Computed values

compound	case	theory	remark	result
originally pristine β-phase Si₃N₄(101̄0) surface that has adsorbed 2.3 HBr per square nanometer	1.32 nm² supercell	r2SCAN+rVV10	a rebuilt layer, which a real surface needn't reach; from a provisional projection	mean ICOHP of the intact back bonds to N before the modification (surface Si bonded to 1 Br of the added atoms) -9.75 eV; mean ICOHP of the intact back bonds to N after the modification (surface Si bonded to 1 Br of the added atoms) -8.06 eV
O-adsorbed ZrN(100) (θ = 19.1 O/nm², initially adsorbate-free surface)	0.84 nm² supercell	r2SCAN+rVV10	a rebuilt layer, which a real surface needn't reach; from a provisional projection; the slab may be too thin	mean ICOHP of the intact back bonds to N before the modification (surface Zr bonded to 1 O of the added atoms) -3.19 eV; mean ICOHP of the intact back bonds to N after the modification (surface Zr bonded to 1 O of the added atoms) -3.52 eV
O-covered cubic TaN(100) at a coverage of 5.2 O atoms/nm², starting from the clean surface	0.77 nm² supercell	r2SCAN+rVV10	a rebuilt layer, which a real surface needn't reach; from a provisional projection; the starting surface has a lower form	mean ICOHP of the intact back bonds to N before the modification (surface Ta bonded to 2 O of the added atoms) -4.00 eV; mean ICOHP of the intact back bonds to N after the modification (surface Ta bonded to 2 O of the added atoms) -6.16 eV
GaN(10-10), with one OH on each top Ga and one H on each top N, after adsorbing 8.1 HF per nm²	0.99 nm² cell	r2SCAN+rVV10	a rebuilt layer, which a real surface needn't reach; from a provisional projection	mean ICOHP of the intact back bonds to N before the modification (surface Ga bonded to 1 F of the added atoms) -5.52 eV; mean ICOHP of the intact back bonds to N after the modification (surface Ga bonded to 1 F of the added atoms) -5.76 eV